Computed values

compound; case; method; remark; magnitude of the difference between its faces' vacuum levels [eV]
isolated slab with 8 metal-atom layers built from bulk P42/nmc ZrO₂ in the (100) orientation; top and bottom surfaces each with 1 HCl added per 37 Å², Miller indices of the 3.6 × 3.6 × 5.2 Å cell; r2SCAN on r2SCAN+rVV10 geometries; "not checked against measurements; sensitive to the arrangement of H"; 0.01
freestanding anatase (I41/amd) TiO₂ (101) slab with 4 cation layers; (2×1) surface cell of 39 Å², 4 HF adsorbed per side; LDA on r2SCAN+rVV10 geometries; "not checked against measurements; some molecules are loosely bound and turn easily; sensitive to the arrangement of H"; 0.39